{"formula": "monoclinic ZrO2", "sg": "P21/c, #14", "case": "substitutional Sc impurity at the Zr site (Sc_{Zr}), charge +1, spin 1, about C1 symmetry, nucleus: O with 2 Zr at 2.04 to 2.08 Å and 1 Sc at 2.17 Å, 2.57 Å from the atom with the most spin", "xc": "DFT-HSE06", "remark": "a lower, rearranged state exists", "p-projected spin magnetization within the atom's PAW sphere [electrons]": 0.072}
{"formula": "monoclinic HfO2", "sg": "P21/c", "case": "N on O's site next to Ta on Hf's site, charge +1, spin 1/2, on the O site with 3 Hf at a mean 2.08 Å, about C1 symmetry, nucleus: O with 3 Hf at 2.03 to 2.16 Å, 2.8 Å from the atom with the most spin", "xc": "DFT-HSE06", "remark": "this charge is never the stable one", "p-projected spin magnetization within the atom's PAW sphere [electrons]": 0.024}
{"formula": "alpha-Al2O3", "sg": "R-3c, #167", "case": "substitutional Be impurity at the Al site (Be_{Al}), charge +2, spin 3/2, about C3 symmetry, nucleus: Be with 3 O at 1.58 Å, part of the defect, 2.84 Å from the atom with the most spin", "xc": "DFT-HSE06", "p-projected spin magnetization within the atom's PAW sphere [electrons]": -0.003}